First-principles data

Within HISS, a 2D slab of ilmenite-type SnTiO3 [R-3, rhombohedral] (1 layer) is found to have a valence band maximum below the vacuum level of 6.47 eV.

The (110) surface of ScIrBi [F-43m] (6.8 Å film) was studied in DFT (PBEsol), where its work function φ equals 3.99 eV.

monoclinic ordered ZrSe0.25S0.75 [C2, monoclinic] was studied in SevenNet-0+D3(BJ) (machine-learned potential), where its Voigt–Reuss–Hill shear modulus equals 49.65 GPa, its polycrystalline Young's modulus (Hill) equals 132.9 GPa, its max. Γ phonon freq. (computed cell) equals 319.2 cm^-1, its mixing energy relative to ZrS and ZrSe in the I41md structure equals 6.541 meV atom⁻¹, its isotropic Poisson ratio (VRH) equals 0.338 and its speed of sound (longitudinal, polycrystalline) equals 5.741 km s⁻¹.

orthorhombic SrSnZnSb2 [Cmc21, orthorhombic] was studied in DFT (r2SCAN), where its heat of formation equals -0.47 eV per atom.

The Ge(P) defect (site 1 of 3) in monoclinic ordered In0.6Ga0.4P [C2, monoclinic] (1 in 15) was studied in PET-OMAD-S (machine-learned potential), where its substitutional energy equals 1.27 eV.

Within hybrid DFT (HSE06), rock salt HgTe is found to have a calculated E_gap of 0.00 eV. Experiment gives HgTe (phase not stated) a band gap of 0.0 eV (zero-gap material).

The Ag(Rh) defect in cubic V6RhGa [Pm-3, cubic] (1 in 4) was studied in DFT (PBEsol), where its density of states within about 0.4 eV of the Fermi energy equals 1.179 states/eV per atom.

Within LDA+U, a sheet of CoBr2 [P-3m1] (4 layers) is found to have a magnetization M of 1.00 μ_B/atom.

Within DFT (r2SCAN), cubic TiNiCuAl [F-43m, cubic] is found to have an a-axis length of 5.909 Å, a mass per unit volume of 6.346 g/cm³, an average distance from each atom to its closest neighbor of 2.559 Å and a minimum atomic pair distance r_min of 2.559 Å.

Within SG4, the Lu(Ca) defect in orthorhombic CaZnHf2N4 [Cmcm, orthorhombic] (1 in 4) (remark: doubtful: it includes the strain energy of another functional's geometry) is found to have a substitutional energy of -0.65 eV.

Within DFT (r2SCAN), orthorhombic Ti3Ru [Cmcm, orthorhombic] is found to have an a-axis length of 6.464 Å, a unit cell dimension b of 8.965 Å and a c-axis lattice parameter of 4.305 Å.

A 2D slab of monoclinic ordered Hf0.5Zr0.5S1.5Se0.5 [C2/m, monoclinic] (2 layers) was studied in r2SCAN+D3(BJ), where its average distance from each atom to its closest neighbor equals 2.566 Å, its vertical distance between the top and bottom atoms equals 9.003 Å and its avg. interlayer spacing equals 6.074 Å.

Within TM, an orthorhombic WB(100) slab (9.5 Å film) is found to have a density of states within about 0.2 eV of the Fermi energy of 0.436 states/eV per atom.

Fe3CoNi12 [P4/mmm] was studied in EAM (force field), where its elastic constant C44 equals 117.8 GPa and its isotropic Poisson ratio (VRH) equals 0.308.

The (11-20) surface of Fe2Co2Ni [R3m] (6.2 Å film) was studied in DFT (PBEsol), where its work function φ equals 4.41 eV.

A 2D slab of rhombohedral Hf2VS6 [R-3, rhombohedral] (1 layer) was studied in rVV10, where its cleavage energy Ecl equals 0.41 J/m².

A15 Cr3Rh [Pm-3n] was studied in PBEsol+DMFT, where its maximum long-time d-shell magnetic moment in the paramagnetic phase equals 0.522 μ_B and its largest equal-time local magnetic moment of any d shell equals 2.094 μ_B.

Within hybrid DFT (HSE06), the neutral V(La) defect in antiperovskite La3InO [Pm-3m, cubic] (40-atom cell, from the pure elements) (remark: doubtful: it includes the strain energy of another functional's geometry) is found to have a formation energy E_f of 1.53 eV.

A slab model of the (10-10) surface of TiCoGe (about 10 Å thick (on the ordered crystal's own axes), with Pd for the outermost Co) was studied in DFT (PBEsol), where its average distance from each atom to its closest neighbor equals 2.405 Å, its vertical distance between the top and bottom atoms equals 9.386 Å and its nearest-neighbour separation between a substitutional atom and the host film equals 2.478 Å.

rhombohedral ordered Mg0.5Zn0.5HfPt2 [R-3m, rhombohedral] was studied in HISS, where its calculated E_gap equals 0.00 eV.

The Se(C) defect in monoclinic Ag2CO3 (12.5% Se) was studied in DFT (r2SCAN), where its a-axis length equals 3.289 Å, its unit cell dimension b equals 9.730 Å, its c-axis lattice parameter equals 4.835 Å, its mean distance between the dopant and its 3 nearest neighbours equals 1.706 Å and its relative change in mean atomic volume equals 2.945 %.

Within DFT (PBEsol), the neutral V(W) defect (14-fold site) in tetragonal Nb5W4Al [P4/mmm, tetragonal] (40-atom cell, from the pure elements) is found to have a formation energy E_f of 2.93 eV.

The Bi(Ti) defect in tetragonal TiAl2 [I41/amd, tetragonal] (1 in 8) was studied in SCAN, where its density of states within about 0.4 eV of the Fermi energy equals 0.500 states/eV per atom.

Within revTPSS, cubic ZrSc3N4 [Pm-3m, cubic] is found to have a density of states within about 0.4 eV of the Fermi energy of 0.147 states/eV per atom.

Ti2Ir13Rh [Cm] (close pair) was studied in OFR2 (remark: doubtful: it includes the strain energy of another functional's geometry), where its binding energy Eb of the defect pair (negative for attraction) equals 0.014 eV.

Within DFT (PBEsol), tetragonal Mn2FeNi [I-4m2, tetragonal] (remark: doubtful; without LO-TO splitting) is found to have a top zone-centre optical mode of 282 cm^-1.

A slab model of the (010) surface of Co2Pt2NiAl (about 7 Å thick (on the ordered crystal's own axes), with Ru for the outermost Al) was studied in hybrid DFT (HSE06), where its magnetization M equals 1.14 μ_B/atom.

Within HSE12, a tetragonal Mn4Co3Ni(100) slab [I4/mmm, tetragonal] (6.0 Å film) (remark: doubtful: it includes the strain energy of another functional's geometry) is found to have a surface formation energy of 1.20 J/m².

B substituting for Zn in wurtzite ZnSe [P63mc] (1 in 18) was studied in DFT (r2SCAN) (remark: doubtful), where its substitutional energy equals 3.94 eV.

a tetragonal CrGeO4(110) slab [I41md, tetragonal] (4.4 Å film) was studied in r2SCAN+rVV10, where its maximum atom-resolved spin moment equals 1.702 μ_B.

Within DFT (r2SCAN), monoclinic Sc2BiS [C2/m, monoclinic] is found to have a V/N of 21.9 Å3/atom.

a tetragonal FeCoNi3(100) slab [I4mm, tetragonal] (6.1 Å film) was studied in hybrid DFT (HSE06) (remark: doubtful: the cells may be in different spin or electronic states, so their differences needn't come from the stated change), where its density of states within about 0.2 eV of the Fermi energy equals 0.269 states/eV per atom and its near-EF spin polarization equals -23.44 %.